Calculated properties

[r2SCAN] AsIO5 [Cc, No. 9]: number of electrons in occupied 4s states per As atom = 0.5, occupied As 4s band center relative to the valence band maximum = -9.14 eV, number of electrons in occupied 4p states per As atom = 1.1, occupied As 4p band center relative to the valence band maximum = -5.07 eV, number of electrons in occupied 5p states per I atom = 2.1, occupied I 5p band center relative to the valence band maximum = -5.68 eV
[r²SCAN+rVV10] C7H6AgI2NS [P21/c, No. 14]: number of electrons in occupied 1s states per H atom = 0.6, occupied H 1s band center relative to the valence band maximum = -6.92 eV, number of electrons in occupied 3p states per S atom = 3.6, occupied S 3p band center relative to the valence band maximum = -5.03 eV, number of electrons in occupied 5p states per I atom = 5.6, occupied I 5p band center relative to the valence band maximum = -1.54 eV
[r2SCAN] Cs2Li2B2P4O15 [P-1]: number of electrons in occupied 2p states per O atom = 5.0, occupied O 2p band center relative to the valence band maximum = -2.98 eV
[r2SCAN] NiRhSn [P4/nmm, No. 129]: number of electrons in occupied 5p states per Sn atom = 2.7, mean energy of the filled tin 5p states measured from the Fermi level = -3.86 eV
[r2SCAN] Co2B [I4/mcm, No. 140]: number of electrons in occupied 3d states per Co atom = 7.8, mean energy of the filled cobalt 3d states measured from the Fermi level = -2.80 eV, number of electrons in occupied 2p states per B atom = 2.7, mean energy of the filled boron 2p states measured from the Fermi level = -5.41 eV
[r²SCAN+rVV10] C2H8Co3O10S2 [P21/c, No. 14]: number of electrons in occupied 3d states per Co atom = 7.2, occupied Co 3d band center relative to the valence band maximum = -2.08 eV, number of electrons in occupied 1s states per H atom = 0.5, occupied H 1s band center relative to the valence band maximum = -7.38 eV, number of electrons in occupied 2p states per C atom = 3.2, occupied C 2p band center relative to the valence band maximum = -6.90 eV
[r2SCAN] Rh5PdGa4 [P4/mmm, No. 123]: number of electrons in occupied 4d states per Rh atom = 8.4, mean energy of the filled rhodium 4d states measured from the Fermi level = -2.78 eV, number of electrons in occupied 4d states per Pd atom = 9.3, mean energy of the filled palladium 4d states measured from the Fermi level = -2.39 eV, number of electrons in occupied 4s states per Ga atom = 1.0, mean energy of the filled gallium 4s states measured from the Fermi level = -7.98 eV
[r²SCAN+U+rVV10] In4CrBr7 [C2/m]: number of electrons in occupied 5s states per In atom = 1.8, mean energy of the filled indium 5s states measured from the Fermi level = -3.35 eV, number of electrons in occupied 5p states per In atom = 1.0, number of electrons in occupied 3d states per Cr atom = 4.6, mean energy of the filled chromium 3d states measured from the Fermi level = -3.19 eV, number of electrons in occupied 4p states per Br atom = 5.3
[r²SCAN+rVV10] C11H13BrO3 [C2, No. 5]: number of electrons in occupied 4p states per Br atom = 5.0, occupied Br 4p band center relative to the valence band maximum = -2.05 eV
[r2SCAN] Ca4Al5Ge6 [Cmc21]: number of electrons in occupied 3p states per Al atom = 2.0, mean energy of the filled aluminum 3p states measured from the Fermi level = -4.90 eV, number of electrons in occupied 4s states per Ge atom = 1.4, mean energy of the filled germanium 4s states measured from the Fermi level = -8.93 eV, number of electrons in occupied 4p states per Ge atom = 3.5, mean energy of the filled germanium 4p states measured from the Fermi level = -3.08 eV
[r²SCAN+rVV10] KAgSbSe3 [P21/m, No. 11]: number of electrons in occupied 5p states per Sb atom = 2.4, number of electrons in occupied 4p states per Se atom = 4.7, mean energy of the filled selenium 4p states measured from the Fermi level = -2.42 eV
[r2SCAN] BaHgPa2O7 [I-4m2, No. 119]: number of electrons in occupied 5f states per Pa atom = 1.5, occupied Pa 5f band center relative to the valence band maximum = -1.81 eV, number of electrons in occupied 2p states per O atom = 4.8, occupied O 2p band center relative to the valence band maximum = -1.98 eV
[r2SCAN] MgNbIr2 [I4/mmm]: number of electrons in occupied 4d states per Nb atom = 4.2, mean energy of the filled niobium 4d states measured from the Fermi level = -3.65 eV, number of electrons in occupied 5d states per Ir atom = 8.1, mean energy of the filled iridium 5d states measured from the Fermi level = -3.38 eV
[r2SCAN] Ru2IrGa4 [I4/mmm, No. 139]: number of electrons in occupied 4p states per Ga atom = 2.0, mean energy of the filled gallium 4p states measured from the Fermi level = -4.35 eV
[r2SCAN] Ca3LaPt8 [R3m, No. 160]: number of electrons in occupied 5d states per La atom = 2.4, mean energy of the filled lanthanum 5d states measured from the Fermi level = -3.29 eV, number of electrons in occupied 4f states per La atom = 0.2, mean energy of the filled lanthanum 4f states measured from the Fermi level = -2.58 eV, number of electrons in occupied 5d states per Pt atom = 9.1, mean energy of the filled platinum 5d states measured from the Fermi level = -3.40 eV
[r2SCAN] LaY2Cu4Ga2 [C2/m, No. 12]: number of electrons in occupied 5d states per La atom = 2.3, mean energy of the filled lanthanum 5d states measured from the Fermi level = -1.98 eV, number of electrons in occupied 4f states per La atom = 0.2, mean energy of the filled lanthanum 4f states measured from the Fermi level = -1.85 eV, number of electrons in occupied 4d states per Y atom = 2.0, mean energy of the filled yttrium 4d states measured from the Fermi level = -2.01 eV